Calculated properties

When ScNbSn [P4/nmm] is calculated with MACE-MPA-0 (machine-learned potential), the mean atomic volume is 22 Å³ per atom.
When InLaMg2Si [No. 107] is calculated with HSE06 hybrid DFT, the theoretical energy gap is 0.0 eV.
When Cd2Hg3Se5 [R3m] is calculated with DFT (PBEsol), the softest optical mode frequency at q = 0 (negative if unstable) is 17.83 1/cm.
When AgTbTe2 [No. 113] (pressure: 1 GPa) is calculated with HSEsol (remark: doubtful), the theoretical energy gap is 1.5 eV.
We ran r2SCAN meta-GGA on FRuSe [No. 156] and found that its DOS near E_F (about ±0.2 eV) is 0.518 states/eV per atom, its ⟨v_F⟩ is 2.364 10⁵ m/s, its spin polarisation of the electronic states near the Fermi level is -99.95 % and its maximum local spin moment is 0.928 μ_B.
When Heusler InMnPd2 (+1.5% equibiaxial strain in (001)) is calculated with SOGGA, the mean atomic volume is 16 Å³ per atom.
We ran r2SCAN+SOC on AgNa2RbSSe [No. 44] and found that its electron band mass is 0.19 mₑ.
We ran PBEsol+DMFT on NNbO2Sr [No. 108] and found that its maximum dynamically screened moment of a d shell in the paramagnetic state is 0.022 μ_B and its max. instantaneous d moment is 1.454 μ_B.
When CaHf2Ir2 [No. 139] is calculated with DFT (PBEsol), the E_form is -0.7 eV/atom.
We ran r2SCAN+D3(BJ)-ATM on Ba2Cl6Sr [No. 189] (+4.5% [1-100]/[0001] shear strain) and found that its softest optical mode frequency at q = 0 (negative if unstable) is 56.68 1/cm, its mean electronic dielectric constant ε_∞ is 3.125 and its polarization-averaged long-wavelength refractive index is 1.768.
We ran PBEsol+DMFT on CaRhSi [No. 129] and found that its maximum dynamically screened moment of a d shell in the paramagnetic state is 0.036 μ_B, its max. instantaneous d moment is 1.134 μ_B and its quasiparticle mass renormalisation is 1.024.
We ran HSE06 hybrid DFT on Ge2SiSn [No. 12] and found that its mean atomic volume is 25 Å³ per atom.
When Ag2Au4Ca [No. 139] is calculated with r2SCAN meta-GGA, the density is 12.65 g cm⁻³, the mean nearest-neighbour (NN) spacing is 2.814 angstrom, the unit cell dimension a is 7.141 angstrom, the unit-cell parameter c is 5.373 angstrom and the average distance from the Ca site to its 12 nearest neighbors is 3.249 angstrom.
We ran HSE06+D3 on AlBrHgS [No. 156] (in the unit cell of HgAlSCl) and found that its softest optical mode frequency at q = 0 (negative if unstable) is 16.79 1/cm.
When LaFeGa5 [P4/mmm] (on the lattice of ScFeGa5) is calculated with r2SCAN meta-GGA, the DOS near E_F (about ±0.2 eV) is 0.435 states/eV per atom.
When Cl6Cs2NaRh [No. 164] is calculated with DD-RSH-CAM, the theoretical energy gap is 6.3 eV.
When Al3YZn2 [No. 191] is calculated with r2SCAN meta-GGA, the ρλ along the c-axis is 9.999 10⁻¹⁶ Ω m².
When TiVRu2 [P4/mmm] is calculated with DFT (PBEsol), the isotropic shear modulus μ (Hill approximation) is 107.3 GPa, the Young's modulus (Voigt–Reuss–Hill average) is 282.4 GPa, the frequency of the highest optical mode at Γ in the computed cell is 312.2 1/cm, the mixing energy relative to VRu and TiRu in the Pm-3m structure is 7.347 meV/atom, the Poisson's ratio ν_H in the Hill approximation is 0.315 and the speed of sound (longitudinal, polycrystalline) is 6.580 km/s.
When AgCaSn3 [No. 107] is calculated with PET-OMat-S (machine-learned potential), the softest optical mode frequency at q = 0 (negative if unstable) is 18.74 1/cm.
When CuLiNaPS4 [No. 82] is calculated with DFT (PBEsol), the static dielectric constant is 9.
When zirconium tungstate (ZrW2O8) [No. 164] is calculated with vdW-DF-C09 (remark: doubtful: it includes the strain energy of another functional's geometry), the E_form is -2.6 eV/atom.
We ran PET-OMat-S (machine-learned potential) on BIn3NSb3 [No. 160] and found that its softest optical mode frequency at q = 0 (negative if unstable) is 25.30 1/cm.
We ran PBEsol+SOC on GaMnSn [No. 107] (+1.5% equibiaxial strain in (001)) and found that its net magnetization is 0.0 μB/atom.
We ran HSE06 hybrid DFT on Ni2RhSc [No. 123] (remark: doubtful: it relaxed to a cell whose proportions differ from the given one's by over 8%) and found that its net magnetization is 0.3 μB/atom.
When Ga3AlN4 [R3m] (-0.8% uniaxial strain along [11-20]) is calculated with HSE06 hybrid DFT, the avg. transverse strain ε_T is 0.195 %.
When Ba4Si2Se3S5 [P1] is calculated with CAM-B3LYP+SOC (remark: doubtful: it includes the strain energy of another functional's geometry), the mixing energy relative to Ba2SiSe4 and Ba2SiS4 in the P21/m structure is 21.24 meV/atom.
We ran HSE06 hybrid DFT on CdO5Zn4 [No. 160] and found that its theoretical minimum direct band gap is 1.749 eV.
We ran DFT (PBEsol) on magnesium orthosilicate (Mg2SiO4) [No. 122] (pressure: 1.5 GPa) and found that its static dielectric constant is 9. When Mg2SiO4 (forsterite, Pnma) at ambient pressure is measured, the static permittivity is 6.2 (298 K).
We ran DFT (PBEsol) on TiAl3-type Pd3Ta and found that its room-temperature resistivity is 10 μΩ cm.
We ran r2SCAN meta-GGA on YLuH4 [P4/nmm] (2 + 2 superlattice) and found that its mean atomic volume is 11 Å³ per atom.
We ran PET-OMat-S (machine-learned potential) on Sc4AgAl3 [I4/mmm] (remark: doubtful: it relaxed to a cell whose proportions differ from the given one's by over 8%; without LO-TO splitting) and found that its ω_max(Γ) is 302 1/cm.
We ran rMS-RPBEl on AgSn2 [No. 166] (remark: doubtful: it includes the strain energy of another functional's geometry) and found that its E_form is 0.0 eV/atom.